Calculated properties

With DFT (r2SCAN), we obtain for a trivalent carbon defect bonded to three silicon atoms near the interface of SiO2 on the polar faces of 4H-SiC (0.8 Å into the 4H-SiC from interface 2, the C face, (000-1), of 4H-SiC against SiO2, total charge +1, reaction: C-H → bare C + H on a nearby anion) (remark: one path at one site in one model; the same calculation in HSE06 missed its lab check) an energy of the transition state relative to the neutral passivated site alone and a hole at the valence edge of 4H-SiC of 2.38 eV.